First-principles data

[DFT-PBEsol] dicadmium stannate in Pbam, neutral Tiᵢ center, pure-element reservoirs, 28-atom supercell: defect formation energy = 0.95 eV
[DFT-PBEsol] MgHf3Pd12 in P4/mmm, Zn substituting for Pd (site 1 of 5), 1 in 24: substitution energy = -0.72 eV
[DFT-PBEsol] Sc₃GeS₂ in Immm: Debye temperature from elastic constants = 491.8 K
[rMS-RPBEl] In₃N₂As in Cm, neutral V_As center (site 1 of 2), pure-element reservoirs, 36-atom supercell (remark: doubtful: it includes the strain energy of another functional's geometry): defect formation energy = 0.85 eV
[DFT-r2SCAN] NbRh₂Al₃ in P4/mmm: cell parameter a = 2.949 Å, lattice parameter c = 9.905 Å, crystal density = 7.320 g cm⁻³, mean nearest-neighbour distance = 2.612 Å, shortest interatomic contact = 2.560 Å
[PBEsol+U+SOC] EuAgCuGe₂ in F222: computed VBM–CBM gap = 0.00 eV
[DFT-r2SCAN] silver gallium ditelluride in P2₁/c, (010) face, film 8.2 angstroms in thickness: computed VBM–CBM gap = 1.46 eV [lab value: bulk AgGaTe2 (chalcopyrite, I-42d): band gap 1.32 eV (direct)]
[N12] KNa₂AsI₆ in R3, Ge_As center, on 1 of 4 sublattice sites: computed largest Eg near the Fermi energy = 2.037 eV, computed energy gap between occupied and unoccupied states = 0.104 eV